First-principles data

MnCu<sub>4</sub>In (space group F-43m, #216) (under uniaxial strain of +3% in the [110] direction, other dimensions fixed) was studied in DFT-r2SCAN (remark: without LO-TO splitting), where its highest-frequency Γ mode without LO–TO splitting equals 311 1/cm.
RhClI2 (space group C2/m) was studied in optB88-vdW, where its V/N equals 30.9 A^3/atom.